DFT results

r2SCAN meta-GGA run on tetragonal Y₅CuZn₄ in P4/mmm, tetragonal finished: average net Bader charge per Y atom = 1.49 e, average net Bader charge per Cu atom = -1.59 e, average net Bader charge per Zn atom = -1.47 e